First-principles data

With RPBE, we obtain for diffusion of chlorine along the Σ3 (112)[1-10] symmetrical tilt grain boundary in face-centered cubic copper (remark: the same calculation in r2SCAN missed its lab check) an Em of the substitutional Cl–Cu vacancy pair along [11-1] of 0.99 eV, an activation energy for migration of the Cl interstitial or interstitialcy along [1-10] of 0.35 eV and an activation energy for migration of the Cl interstitial or interstitialcy along [11-1] of 0.54 eV.